First-principles data

DFT (PBEsol) run on α-cristobalite SiO2(101) with 4.9 single silanols per nm², band of the torsion of SeH bonded to Hf (one mode per cell) at the reacting site after the step O-HfCl3* + H2Se → O-HfCl2(SeH)* + HCl (earlier: HfCl4 binds at O-H and loses Cl as HCl), 1.6 nm² cell (remark: such values missed their lab check in r2SCAN+rVV10; the product may have lower forms; less sure, as it couples to atoms that were held) finished: harmonic wavenumber = 309 cm-1